compound, space group, case, functional, remark, binding energy (positive if they attract) (Sc_Hf(0) + Si_Hf(+1) → Sc_Hf–Si_Hf(+1)) [eV]
monoclinic HfO2, P21/c, Sc on Hf's site next to Si on Hf's site, DFT-HSE06, the host may rearrange around Sc_Hf–Si_Hf(+1), 0.49